First-principles data

Compound  Case  Theory  Remark  Result
F loss from SiFN(CH3)2* to give SiN(CH3)2* and F* on the Si-terminated (10-11) facet of hexagonal-phase MoSi2  -  RPBE//rev-vdW-DF2  not checked against measurements  ΔE_rxn (species adsorbed separately) -0.15 eV
Cu(111) (clean surface)  reaction SiMe3Cl → C3H8ClSi* + H* (by C-H scission; SiMe3Cl = chlorotrimethylsilane), 0.88 nm² cell  rev-vdW-DF2//r²SCAN+rVV10  not checked against measurements  energy change from isolated reactants to adsorbed products, surface annealed 0.21 eV
the reaction SiF2(CH3)2* → SiF(CH3)2* + F* on Ru(0001)  -  optB88-vdW//rev-vdW-DF2  not checked against measurements  ΔE_rxn (species adsorbed separately) 0.47 eV
(0001)-oriented AlN (uppermost Al sites ¾ NH2, ¼ NH3) with N-bound MoO2Cl left by HCl elimination between MoO2Cl2 and a surface N-H group  reaction MoO2Cl* + H2 → MoHO2* + HCl, 1.00 nm² cell  HSE06-D3(BJ)//r²SCAN+rVV10  not checked against measurements; the adsorbed by-product has given its proton to another atom; the polar slab has an unscreened field; the precursor's own reaction is doubtful; the reference surface relaxed to a lower form  reaction energy with the products still adsorbed, referenced to the separated reactants 1.04 eV; E_des of the gaseous product 0.66 eV
cyclo[CH(O)CHCH2CH2CHCH]* → chd* + O* on Rh(211)  chd: 1,3-cyclohexadiene  r²SCAN+rVV10//rev-vdW-DF2  not checked against measurements; the slab's lower magnetic state isn't used  ΔE_rxn (species adsorbed separately) -1.41 eV
surface reaction SiHCl3_ads → SiCl3_ads + H_ads on single-crystal Mo(321)  -  r²SCAN+rVV10//rev-vdW-DF2  not checked against measurements  ΔE_rxn (species adsorbed separately) -1.22 eV
amorphous SiO2 functionalized with 4.1 Si-CH3 groups per square nanometer  reaction MoOCl4 → MoOCl4* (with its Mo=O added across a bond of the surface's Si, which opens), 1.45 nm² cell  r²SCAN+rVV10  not checked against measurements; may include the release of crowding strain; one patch of a glass that a learned potential made; the slab may have a lower form  reaction energy with the products still adsorbed, referenced to the separated reactants 0.18 eV
amorphous HfO2 surface with an OH density of 6.7 nm⁻²  reaction O-H* + Ti(NMe2)4 → O-Ti(NMe2)3* + HNMe2 (Ti(NMe2)4 = tetrakis(dimethylamido)titanium), 1.19 nm² cell  ωB97M-V//r²SCAN+rVV10  not checked against measurements; one patch of a glass that a learned potential made; other bonds change too  reaction energy with the products still adsorbed, referenced to the separated reactants -2.71 eV; net reaction energy with reactants and products at infinite separation -1.80 eV; E_des of the gaseous product 0.91 eV